First-principles data

PBE predicts that the (110) facet of Fe$_2$NiNO [I4mm, no. 107] (5.9 Å thick) has an avg. NN distance r$_{NN}$ of 1.899 angstrom, a geometric slab thickness excluding atomic radii of 4.173 angstrom and a minimum distance between any two atoms of 1.815 angstrom.